Calculated properties

Compound; Theory; log10 p (cm^-3); Acceptor ionisation energy [eV]; log10 concentration at the solubility limit (at./cm³); Solute supersaturation Δμ [eV]
silicon containing 10^16 Al atoms/cm³ and 10^18.6 Sb atoms/cm³ as grown in a 10^−3.5 bar hydrogen ambient at 400 °C; VASP (PBEsol with hybrid band edges); 2.598; 0.0327; 13.93; 0.517